Calculated properties

crystal	symmetry	case	functional	result
Cd5ZnSe3Te3	P3m1, #156	-	DFT-r2SCAN	me* 0.10 m₀
B3 BeTe	-	uniaxially strained by -1.5% along [110]	CAM-B3LYP	V/N 22 Å³/atom
InAlPAs	P3m1, #156	-	DFT-r2SCAN	Debye temperature from elastic constants 343.5 K
TaCo2Al	Fm-3m, #225	uniaxially strained by -0.75% along [110]	DFT-PBEsol	lowest optical-branch frequency at the BZ center (negative for an imaginary mode) 197.1 cm⁻¹
Ba3MoSe6	C2/m, #12	-	DFT-PBEsol	mean distance between the Se site and its first-shell neighbors 2.522 Å
Ti6Fe4ZnIn	I4/mmm, #139	-	DFT-HSE06	formation enthalpy 0.0 eV per atom
Cs2IrClBr5	I4mm, #107	-	PET-OMat-S (machine-learned potential)	stiffness matrix element C44 6.08 GPa; polycrystalline Poisson's ratio ν (Hill average) 0.260; longitudinal acoustic velocity (polycrystalline average) 1.806 km s⁻¹; vt (polycrystal) 1.028 km s⁻¹; Debye temperature from elastic constants 102.8 K
In5AlN6	Cmmm, #65	-	DFT-r2SCAN	V/N 12 Å³/atom